monoclinic Bi5S2Se5 in C2/m, (001) surface plane
functional: RPBE
remark: relaxed again to a c axis 8% longer than its try's
E_ads(H) from RPBE: 0.40 eV
RPBE Ead(OH): 0.14 eV
ΔE_H* − ΔE_OH* from RPBE: 0.27 eV

tetragonal GaMn4Ni15 in P4/mmm
functional: DFT (r2SCAN)
average volume per atom: 11.2 Å3/atom